- tantalum arsenide (TaAs2) [C2/m], ε_biax = -0.8% in the (010) plane: DFT (PBEsol) energy relative to the unstrained cell 2.644 meV/atom, mean in-plane stress, positive in tension -2.874 GPa
- Zr4CoAu intermetallic [I422], +1.2% [100]/[001] shear strain: EAM (force field) energy relative to the unstrained cell 0.307 meV/atom, shear stress 0.403 GPa
- NaCl-type LiH, +1.5% uniaxial strain parallel to [110]: MACE-MPA-0 (machine-learned potential) energy relative to the unstrained cell 0.519 meV/atom, uniaxial stress, positive in tension 1.373 GPa
- AlPO4 [I-4], ε_biax = +2% in the (001) plane: DFT (PBEsol) energy relative to the unstrained cell 1.280 meV/atom, mean in-plane stress, positive in tension 0.651 GPa
- platinum palladium nickel silicide (Pt5Pd2NiSi8) [Pm], -1.2% uniaxial strain parallel to [010]: PET-OMat-S (machine-learned potential) energy relative to the unstrained cell 0.789 meV/atom, uniaxial stress, positive in tension -1.374 GPa
- MnFe2Ni9 [P4/mmm], -0.5% biaxial strain in the (001) plane: MACE-MPA-0 (machine-learned potential) energy relative to the unstrained cell 0.508 meV/atom, mean in-plane stress, positive in tension -1.470 GPa
- In2GeSiO7 [Cm], ε_biax = +2% in the (010) plane: DFT (PBEsol) energy relative to the unstrained cell 5.468 meV/atom, mean in-plane stress, positive in tension 3.624 GPa
- trigonal Se [P3_221], ε_biax = -1% in the (0001) plane: r2SCAN+D3(BJ) energy relative to the unstrained cell 0.937 meV/atom, mean in-plane stress, positive in tension -0.226 GPa
- beryllium gallium oxide (BeGa2O4) [P2_1/m], ε_biax = +1.2% in the (001) plane: PET-OMat-S+D3(BJ) (machine-learned potential) energy relative to the unstrained cell 2.068 meV/atom, mean in-plane stress, positive in tension 2.377 GPa
- TiSiC2 [R3m], -2% uniaxial strain parallel to [0001]: DFT (PBE) energy relative to the unstrained cell 4.833 meV/atom, uniaxial stress, positive in tension -6.420 GPa
- In4Al2P3As3 [Pmm2], ε_biax = -1% in the (001) plane: DFT (PBE) energy relative to the unstrained cell 1.403 meV/atom, mean in-plane stress, positive in tension -0.906 GPa
- lead titanium tin oxide (Pb2TiSnO6) [I4mm], +2% uniaxial strain parallel to [100]: DFT (PBEsol) energy relative to the unstrained cell 3.097 meV/atom, uniaxial stress, positive in tension 4.048 GPa
- Cs2SnBr2I4 [Imm2], -0.8% uniaxial strain parallel to [001]: PET-OMAD-S (machine-learned potential) energy relative to the unstrained cell 0.126 meV/atom, uniaxial stress, positive in tension -0.126 GPa
- potassium niobium oxide (KNbO3) [P4mm], ε_biax = +2.25% in the (001) plane: DFT (PBE) energy relative to the unstrained cell 12.29 meV/atom, mean in-plane stress, positive in tension 6.562 GPa
- AlB2-type ZrB2, ε_biax = -2.4% in the (0001) plane: PET-MAD-S 1.6 (machine-learned potential) energy relative to the unstrained cell 14.08 meV/atom, mean in-plane stress, positive in tension -9.737 GPa
- magnesium zinc oxide (Mg3Zn5O8) [P3m1], ε_biax = -1% in the (11-20) plane: rigid-ion Morse (force field) energy relative to the unstrained cell 0.959 meV/atom, mean in-plane stress, positive in tension -1.257 GPa
- titanium oxide (TiO2) [P3_221], ε_biax = +1.6% in the (0001) plane: DFT (PBE) energy relative to the unstrained cell 2.199 meV/atom, mean in-plane stress, positive in tension 1.116 GPa
- moissanite-6H (SiC), ε_biax = +1.6% in the (0001) plane, all other strains zero: Vashishta (force field) energy relative to the unstrained cell 8.264 meV/atom, mean in-plane stress, positive in tension 7.682 GPa
- niobium tungsten rhenium sulfide (NbW2ReS8) [Pmm2], ε_biax = -2.4% in the (010) plane, all other strains zero: r2SCAN+D3(BJ) (remark: doubtful) energy relative to the unstrained cell 18.44 meV/atom
- R-Nb2O5 [C2/m], +2% biaxial strain in the (001) plane, other dimensions held: DFT (LDA) energy relative to the unstrained cell 16.71 meV/atom, mean in-plane stress, positive in tension 9.454 GPa
- WMoS2Se2 [P-6m2], +1% biaxial strain in the (0001) plane, other dimensions held: PET-OMAD-S+D3(BJ) (machine-learned potential) energy relative to the unstrained cell 3.173 meV/atom, mean in-plane stress, positive in tension 2.798 GPa
- FeNi2 intermetallic [I4/mmm], ε_biax = +2.4% in the (001) plane, all other strains zero: EAM (force field) energy relative to the unstrained cell 19.10 meV/atom, mean in-plane stress, positive in tension 11.24 GPa
- zirconium tantalum niobium nitride (Zr2TaNb2N5) [Imm2], +3% uniaxial deformation along [100], cell otherwise fixed: DFT (PBE) (remark: doubtful) energy relative to the unstrained cell 13.66 meV/atom
- SiSn [Cm], +1.5% [100]/[010] shear strain: PET-OMAD-S (machine-learned potential) energy relative to the unstrained cell 0.556 meV/atom, shear stress 0.424 GPa